Calculated properties

When an In2SeTe bilayer of GaSe-type layers in AbbA CbbC stacking, the lower layer Se-In-In-Te and the upper Te-In-In-Se from the bottom (bottom-up stacking notation, uppercase anions) is calculated with rev-vdW-DF2 (remark: not checked against measurements; sensitive to the choice of valence shells), the ΔE w.r.t. AbbA BaaB stacking is 2.90 meV per unit cell and the d_int (distance between the layers' facing atomic planes) is 3.241 Å.